First-principles data

SnGe₁₃C₂ in #8 / HSE06 / density of states N(E) averaged over approximately EF ± 0.4 eV: 0.066 states/eV per atom
Ag3AsO4 in P-43n / MVS (remark: doubtful: the average over energy may be far from the value at the Fermi level itself, and can even change the other way) / density of states N(E) averaged over approximately EF ± 0.4 eV: 0.161 states/eV per atom
hcp Ru in P63/mmc, Be substituting for Ru, 1 in 36 / HSE06 / density of states N(E) averaged over approximately EF ± 0.4 eV: 0.634 states/eV per atom
Ba3Al2SnO9 in P-3m1 / PBEsol / density of states N(E) averaged over approximately EF ± 0.4 eV: 0.729 states/eV per atom
Ir₂TaTi₅ in #115, neutral antisite Ir on the Ti sublattice (site 1 of 2), calculated in a cell of 32 atoms / MS-PBEl / density of states N(E) averaged over approximately EF ± 0.4 eV: 1.022 states/eV per atom
Sc6In2O in Fm-3m, Pb substituting for In, 1 in 8 / r2SCAN+SOC / density of states N(E) averaged over approximately EF ± 0.4 eV: 1.051 states/eV per atom
Ag3In5Sn in Cm, neutral In vacancy (site 2 of 5), 27-atom cell / r2SCAN+SOC / density of states N(E) averaged over approximately EF ± 0.4 eV: 0.398 states/eV per atom
VLiO₂ in #141, neutral O self-interstitial, calculated in a cell of 32 atoms / r2SCAN (remark: doubtful: two programs disagree under PBEsol) / density of states N(E) averaged over approximately EF ± 0.4 eV: 0.249 states/eV per atom
Mg6ZnAl in P3m1 / HISS / density of states N(E) averaged over approximately EF ± 0.4 eV: 0.327 states/eV per atom
GaMn₃Hf₂ in #194, Pb substituting for Ga, 1/6 substitution / HSE06 / density of states N(E) averaged over approximately EF ± 0.4 eV: 0.536 states/eV per atom
BaMnRhP2 in F222 / vdW-DF3-opt2 / density of states N(E) averaged over approximately EF ± 0.4 eV: 0.573 states/eV per atom
Ta5Nb7 in Cmmm, neutral Ta vacancy (site 1 of 3), 24-atom cell / r2SCAN / density of states N(E) averaged over approximately EF ± 0.4 eV: 1.298 states/eV per atom
WMo5N6 in R32, neutral Mo vacancy (site 3 of 3), 48-atom cell / r2SCAN / density of states N(E) averaged over approximately EF ± 0.4 eV: 0.490 states/eV per atom
InPd₃Mg₄ in #123, Ag substituting for Mg, 1/16 substitution / LDA / density of states N(E) averaged over approximately EF ± 0.4 eV: 0.326 states/eV per atom
purple plague (gold dialuminide) in #225, Rh substituting for Al, 1/32 substitution / LDA (remark: doubtful) / density of states N(E) averaged over approximately EF ± 0.4 eV: 0.352 states/eV per atom
Nb₄SiBi₂ in #140 / rev-vdW-DF2 / density of states N(E) averaged over approximately EF ± 0.4 eV: 0.589 states/eV per atom
TaTiVC₃ in #156 / HSE06 / density of states N(E) averaged over approximately EF ± 0.4 eV: 0.259 states/eV per atom
Ga₂Pt₉Nb in #123 / PBEsol / density of states N(E) averaged over approximately EF ± 0.4 eV: 0.446 states/eV per atom
Ta3Mo5 in R3m, neutral Ta vacancy (next to 4 Mo and 4 Ta), 32-atom cell / rVV10 / density of states N(E) averaged over approximately EF ± 0.4 eV: 0.682 states/eV per atom
InAg₂Y₅ in #140 / r2SCAN / density of states N(E) averaged over approximately EF ± 0.4 eV: 1.109 states/eV per atom
L12 Ni₃Pt in #221, Fe substituting for Ni, 1/24 substitution / HISS (remark: doubtful: the cells may be in different spin or electronic states, so their differences needn't come from the stated change) / density of states N(E) averaged over approximately EF ± 0.4 eV: 0.295 states/eV per atom / spin polarisation near the Fermi level: -39.93 % / total spin moment per cell: 26.96 μ_B / maximum site-projected spin moment: 3.677 μ_B
YTe₂ in #12 / LDA / density of states N(E) averaged over approximately EF ± 0.4 eV: 0.420 states/eV per atom
Rh₄WMo in #2 / PBEsol / density of states N(E) averaged over approximately EF ± 0.4 eV: 0.744 states/eV per atom / polycrystalline shear modulus in the Voigt-Reuss-Hill approximation: 159.9 GPa / aggregate Young's modulus Y (VRH): 409.4 GPa / maximum phonon frequency at Γ (simulation cell): 268.0 cm-1 / E_mix (ref. MoRh₂ and WRh₂, both Cmcm): -0.471 meV/atom / Poisson's ratio νH in the Hill approximation: 0.280
Co2FeAl in Fm-3m, Ru substituting for Co, 25% Ru / SCAN+rVV10 / density of states N(E) averaged over approximately EF ± 0.4 eV: 0.480 states/eV per atom / spin polarisation near the Fermi level: -0.16 % / total spin moment per cell: 9.171 μ_B / maximum site-projected spin moment: 2.932 μ_B